DFT results

According to r²SCAN, a (100)-oriented surface of cubic WO₃ (tungsten trioxide) (space group Fd3̄m) has an ionisation energy of 8.8 eV. At the r²SCAN level, the (114) surface of Zn3SiAs2Se2 (space group P-4m2) shows an ionisation energy of 5.5 eV.